Computed values

Compound	Space group	Case	Functional	Result	experiment
orthorhombic AsSSc$_{3}$Se	Imm2	-1.5% biaxial strain parallel to (001)	SevenNet-0 (machine-learned potential)	strain energy per atom 3.400 meV/atom; mean in-plane stress σ$_{∥}$ (positive = tensile) -1.865 GPa	-
monoclinic I$_{4}$ORbV	C2/m	-	optB88-vdW	DOS within ~0.2 eV of E$_{F}$ 0.586 states/eV per atom; DOS spin polarization near E$_{F}$ 33.64 %; largest single-site spin moment (m$_{max}$) 1.029 μ_B	-
tetragonal rubidium tetrafluoroaurate	P4/mmm	P = 10 GPa	r²SCAN	unit-cell parameter a 4.083 Å; unit cell dimension c 6.041 Å; mass density 5.909 g/cm³; nearest-neighbor distance averaged over all atoms 2.170 Å; longest Au–neighbour distance in the first coordination sphere 2.042 Å; relative change in volume ΔV/V$_{0}$ -12.81 %	RbAuF4 (KBrF4 type, I4/mcm) at ambient pressure: density = 5.25 g/cm³ (powder, X-ray density)
tetragonal silver indium selenide	P4$_{2}$/m	+1% [100] uniaxial strain, lateral dimensions fixed	vdW-DF2	conduction-band effective mass 0.40 m0	-